## ZnSn4MgO6, neutral zinc-on-tin antisite (site 2 of 4) in a sheet, 36-atom simulation cell
vdW-DF2 results
remark: doubtful
ionization potential: 5.37 eV

## HPbOI [C2/m, No. 12], 2D form, thickness of 2 layers
DFT (LDA) results
ionization potential: 5.96 eV

## TlRbCsSb [Imm2, No. 44], (100) face, 4.6 Å slab
MS-B86bl results
ionization potential: 1.78 eV

## monoclinic ScOF [P21/c, No. 14], (010) face, 7.7 Å slab
DFT-r2SCAN results
ionization potential: 3.98 eV

## In3Ga2P4Sb [Cm], (010) surface, 6.2 Å film
DFT-PBEsol results
ionization potential: 5.16 eV

## Cd3BeTe4 [I-42m, No. 121], (100) face, 9.4 Å slab
DFT-r2SCAN results
ionization potential: 5.58 eV

## ZnCd3S4 [R3m, No. 160], (11-20) face, 6.0 Å slab
DFT-r2SCAN results
ionization potential: 6.15 eV

## Sc2Se3 [Fddd, No. 70], (001) face, 11.4 Å slab
DFT-r2SCAN results
ionization potential: 5.60 eV